AlMo2Nb (No. 40)
functional: WC
electronic density of states near the Fermi level (within about 0.2 eV): 0.694 states/eV per atom

Al2Cu2Pt (No. 8)
functional: LDA
electronic density of states near the Fermi level (within about 0.2 eV): 0.262 states/eV per atom

GaPSr (No. 129)
functional: HSE06
electronic density of states near the Fermi level (within about 0.2 eV): 0.142 states/eV per atom

BaAuIn2Ge (I4mm), on the lattice of BaAuAl2Ge
functional: OFR2
electronic density of states near the Fermi level (within about 0.2 eV): 0.271 states/eV per atom